First-principles data

r²SCAN+rVV10 run on Ba3Au2Sb2 (C2/m) finished: atomic volume = 33.9 Å3/atom
r²SCAN+rVV10 run on Rb4LaY3Te8 (R-3m) finished: enthalpy of formation = -1.68 eV atom⁻¹
r²SCAN+rVV10 shifted to the HSE06 gap run on NaPdPSe4 (I4/mcm) finished: static refractive index n(0) = 2.56, high-frequency dielectric constant ε_∞ = 6.56, refractive index n (λ = 589 nm) = 2.89, Δn(λ → ∞) = 0.594, optical anisotropy Δn (589 nm) = 0.909, direct-transition absorption onset at α = 1 × 10⁴ cm⁻¹ = 2.45 eV
r²SCAN run on BaCa2Y6O12 (P-6) finished: V_zz at the Ba nucleus = 27.4 ×10²¹ V/m², Ba-site field-gradient asymmetry parameter = 0.00, absolute value of the nuclear quadrupole coupling constant of barium = 156 MHz, highest-frequency Ba NQR line = 78.1 MHz
r²SCAN run on Ca2Zn12Al5 (R-3m) finished: average Bader volume per Ca atom = 14.1 Å³, average Bader volume per Zn atom = 17.8 Å³, average Bader volume per Al atom = 13.8 Å³
r²SCAN run on SrCa2MoN4 (Pbca) finished: VB1–VB2 splitting = 0.00 eV
r²SCAN+rVV10 run on K3Mn2S4 (C2/c) finished: atomic volume = 25.4 Å3/atom
r²SCAN+rVV10 run on C8H18N8O4S2 (P21/c) finished: average Bader volume per C atom = 6.1 Å³, average Bader volume per H atom = 3.4 Å³, average Bader volume per O atom = 16.3 Å³, average Bader volume per N atom = 16.2 Å³, average Bader volume per S atom = 31.8 Å³
r²SCAN+rVV10 run on C18H20N4 (P-1) finished: hull distance = 184 meV atom⁻¹, crystal binding energy relative to isolated atoms = 4.89 eV atom⁻¹, density = 1.32 g cm⁻³
r²SCAN run on Na2BaPa2O7 (I4/mmm) finished: bulk elastic modulus = 89 GPa
r²SCAN+rVV10 run on Eu(SH)Br (P63mc) finished: N_v at room temperature = 3.5e+21 per cm³, ΔE to next VB (same spin) = 0.00 eV
r²SCAN run on CeO(SeO4) (C2/c) finished: VB1–VB2 splitting = 0.59 eV
r²SCAN run on Au7In2SnBi2 (C2/m) finished: unscreened Drude ħω_p = 5.78 eV, lowest principal unscreened plasma frequency = 3.31 eV, lowest volume plasmon energy E_p = 9.49 eV, plasmonic FOM (−Re ε/Im ε) at 633 nm = 1.0, total solar absorptance of an opaque surface = 24 %, visible light transmission (VLT) through a 10 nm film = 23 %
r²SCAN run on RbBaGaF6 (P-31c) finished: atomic volume = 17.1 Å3/atom
r²SCAN run on Zn4ZrTiO8 (C2/m) finished: atomic volume = 11.3 Å3/atom
r²SCAN with spin–orbit coupling run on BaPdSe2 (Cmcm) finished: energy separation of the spin-split valence bands = 0.00 meV, α (VB spin splitting) = 0.00 eV Å, conduction-band spin splitting = 0.00 meV, spin-splitting coefficient α for conduction electrons = 0.00 eV Å
r²SCAN+U run on BaCaFeF7 (P2/c) finished: bulk elastic modulus = 64 GPa
r²SCAN run on Au3In2Ge (Cmc21) finished: reflectance at 450 nm = 80 %, reflectance at 550 nm = 80 %, reflectance at 633 nm = 81 %, reflectance at 650 nm = 81 %
r²SCAN+U+rVV10 run on MnH10As4O16 (P-1) finished: average Bader volume per Mn atom = 9.8 Å³, average Bader volume per H atom = 1.5 Å³, average Bader volume per As atom = 7.9 Å³, average Bader volume per O atom = 16.9 Å³
r²SCAN run on SrCa2Al4 (Immm) finished: ε″ (interband, 0.5 eV) = 20, ε″ (interband, 0.75 eV) = 14, ε″ (interband, 1 eV) = 16, ε″ (interband, 1.25 eV) = 18, ε″ (interband, 1.5 eV) = 21, ε″ (interband, 2 eV) = 17
r²SCAN run on Eu3Ta2N6 (I4/mmm) finished: V_zz at the Ta nucleus = 40.3 ×10²¹ V/m², Ta-site field-gradient asymmetry parameter = 0.00, absolute value of the nuclear quadrupole coupling constant of tantalum = 3086 MHz, highest-frequency Ta NQR line = 661 MHz
r²SCAN run on YRhZn3 (P21/m) finished: ε″ (interband, 0.5 eV) = 60, ε″ (interband, 0.75 eV) = 48, ε″ (interband, 1 eV) = 38, ε″ (interband, 1.25 eV) = 34, ε″ (interband, 1.5 eV) = 29, ε″ (interband, 2 eV) = 22
r²SCAN+U run on Ba3Cr2NpO9 (P-3m1) finished: average Bader charge of Ba = 1.58 e, average Bader charge of Cr = 1.87 e, average Bader charge of Np = 2.73 e, average Bader charge of O = -1.25 e
r²SCAN run on PbB5O7F3 (Cmc21) finished: Pb 6s orbital occupancy per atom = 1.9, normalized first moment of the occupied Pb 6s projected density of states about the VBM = -4.12 eV, Pb 6p orbital occupancy per atom = 0.7, normalized first moment of the occupied Pb 6p projected density of states about the VBM = -3.41 eV, B 2p orbital occupancy per atom = 1.0, normalized first moment of the occupied B 2p projected density of states about the VBM = -5.48 eV